Calculated properties

Calculations on a nanosheet of In5GaTe4Se2 with PBE+rVV10L (remark: doubtful: it includes the strain energy of another functional's geometry) yield an enthalpy of mixing from the two-dimensional end members In5GaSe6 and In5GaTe6 of the same structure type of 2.640 meV per atom.

With SevenNet-0 (machine-learned potential), we obtain for a nanosheet of In5GaTeSe5 an enthalpy of mixing from the two-dimensional end members In5GaSe6 and In5GaTe6 of the same structure type of 2.226 meV per atom.

With DFT-PBE, we obtain for a sheet of In5GaTe2Se4 (remark: doubtful: it includes the strain energy of another functional's geometry) an enthalpy of mixing from the two-dimensional end members In5GaSe6 and In5GaTe6 of the same structure type of 9.421 meV per atom.